DFT results

Formula & Space group & Case & Functional & Remark & Migration energy at +1% strain under uniaxial stress along [100], most favorable orientation [eV] \\
\hline
rhombohedral LaAlO$_3$ & R-3c, No. 167 & migration of the beryllium interstitial, path: the lowest for long-range travel, charge +2 & r2SCAN meta-GGA & rough, as the host's stress is far from linear; a rival form or path lies close; it may have changed its form; not checked against measurements & 1.038 \\